First-principles data

1. glassy Ga2O3, Ga atom (neighbours O at 1.92, 1.93, 1.94, 1.96 and 2.01 Å; nearest metal Ga at 2.92 Å; 5.17 Å from the defect) at an O vacancy (charge +1; the missing O was bonded to 3 Ga; nearest metals Ga at 1.9 Å, Ga at 2.4 Å, Ga at 3.0 Å, Ga at 3.2 Å and Ga at 3.7 Å): HSE06 on r2SCAN geometries (remark: not checked against measurements; a learned potential made the glass; this method's Ga and In couplings were 30 to 70% too small in two measured radicals; the isotropic part lacks core polarization; this form is never the stable one in HSE06) isotropic ⁶⁹Ga hyperfine coupling 78.7 MHz, principal ⁶⁹Ga hyperfine value (smallest in size) 75.9 MHz, principal ⁶⁹Ga hyperfine value (middle in size) 76.4 MHz, principal ⁶⁹Ga hyperfine value (largest in size) 83.9 MHz